Simulation summary

crystal & space group & method & hydrostatic pressure coefficient of the energy gap [meV/GPa] & theoretical band gap volume deformation potential [eV] & theoretical volume deformation potential of the minimum direct band gap [eV] & volume scaling exponent of the magnetic moment & bulk modulus (K) [GPa] \\
\hline
rhombohedral CuGdO2 & R-3m, no. 166 & r²SCAN & 1.4 & -0.17 & -0.15 & 0.02 & 120 \\